DFT results

r2SCAN+D3(BJ) gives KSbI4 (space group C2/m) (-0.75% biaxial strain in the (100) plane) an energy relative to the unstrained cell of 0.379 meV/atom and a mean in-plane stress, positive in tension of -0.175 GPa.

r2SCAN meta-GGA gives BaCaPb (space group Pnma, no. 62) ((100)-plane biaxial strain: -1.5%) an energy relative to the unstrained cell of 3.748 meV/atom and a mean in-plane stress, positive in tension of -0.942 GPa.

PET-OMAD-S (machine-learned potential) predicts that orthorhombic LaInO3 (space group Pnma) (-1.2% biaxial strain in the (001) plane) has an energy relative to the unstrained cell of 2.708 meV/atom and a mean in-plane stress, positive in tension of -2.620 GPa.

PET-MAD-S 1.6+D3(BJ) (machine-learned potential) gives InAl5P6 (space group C222) (-2.25% biaxial strain in the (001) plane) an energy relative to the unstrained cell of 8.028 meV/atom and a mean in-plane stress, positive in tension of -2.838 GPa.

r2SCAN meta-GGA predicts that In4GaAlAs6 (space group Cm, no. 8) ((001)-plane biaxial strain: +1.6%) has an energy relative to the unstrained cell of 5.287 meV/atom and a mean in-plane stress, positive in tension of 1.990 GPa.

AM05 predicts that strontium hexaboride (space group Pm-3m, no. 221) (-2.25% [110] uniaxial strain) has an energy relative to the unstrained cell of 3.606 meV/atom and a uniaxial stress, positive in tension of -4.960 GPa.

PET-OMat-S (machine-learned potential) gives IrNi4CuAl4 (space group Cm, no. 8) ((100)-plane biaxial strain: +3%, cell clamped out of plane) an energy relative to the unstrained cell of 25.41 meV/atom and a mean in-plane stress, positive in tension of 10.17 GPa.

EAM (force field) gives WAu5 (space group P-62m, no. 189) ((0001)-plane biaxial strain: -1.2%) an energy relative to the unstrained cell of 3.595 meV/atom and a mean in-plane stress, positive in tension of -2.851 GPa.

GGA-PBEsol gives La2NiGa10 (space group I4/mmm, no. 139) ((100)-plane biaxial strain: +3%, cell clamped out of plane) (remark: doubtful) an energy relative to the unstrained cell of 15.92 meV/atom.

r2SCAN meta-GGA predicts that Hg7Se5Te2 (space group R3m, no. 160) ((0001)-plane biaxial strain: -0.75%) has an energy relative to the unstrained cell of 0.913 meV/atom and a mean in-plane stress, positive in tension of -0.595 GPa.

PET-OMat-S (machine-learned potential) predicts that PtN2 (space group Pa-3) (+1.5% uniaxial strain along [001], other dimensions held) has an energy relative to the unstrained cell of 4.177 meV/atom and a uniaxial stress, positive in tension of 9.260 GPa.

PET-OMat-S+D3(BJ) (machine-learned potential) predicts that Ca2MnSbO6 (space group C2/m, no. 12) ([001]–[010] shear strain: +1.2%) (remark: not the ground state) has an energy relative to the unstrained cell of 0.407 meV/atom and a shear stress of 0.906 GPa.

PET-OMat-S (machine-learned potential) gives Cd5ZnS2Te4 (space group Cm, no. 8) ((001)-plane biaxial strain: +3%) an energy relative to the unstrained cell of 12.56 meV/atom and a mean in-plane stress, positive in tension of 2.072 GPa.

MACE-MPA-0 (machine-learned potential) gives Ba4ZrTaRu2O12 (space group R-3m, no. 166) ((0001)-plane biaxial strain: -0.5%) an energy relative to the unstrained cell of 0.472 meV/atom and a mean in-plane stress, positive in tension of -1.021 GPa.

PET-MAD-S 1.6 (machine-learned potential) predicts that Cd2ZnWO6 (space group P2_1/c, no. 14) ([001]–[010] shear strain: +3%) has an energy relative to the unstrained cell of 1.932 meV/atom and a shear stress of 1.820 GPa.

MEAM (force field) gives MnFe4Co4Ni (space group P4mm, no. 99) (+3% [110] uniaxial strain) an energy relative to the unstrained cell of 2.656 meV/atom and a uniaxial stress, positive in tension of 2.472 GPa.